Calculated properties

- amorphous InGaZnO4, In atom (neighbours O at 2.14, 2.17, 2.18, 2.18, 2.19 and 2.29 Å; nearest metal In at 3.22 Å; 3.72 Å from the defect) at interstitial H (charge 0; as H on metal; nearest metals Zn at 1.9 Å, In at 2.7 Å, Ga at 2.9 Å, Ga at 3.2 Å and In at 3.2 Å): r2SCAN meta-GGA (remark: a learned potential made the glass; the structure isn't a minimum in HSE06; this form is never the stable one in HSE06) net s spin on the atom (in its PAW sphere) -0.001 electrons, net p spin on the atom (in its PAW sphere) -0.001 electrons, net d spin on the atom (in its PAW sphere) 0.001 electrons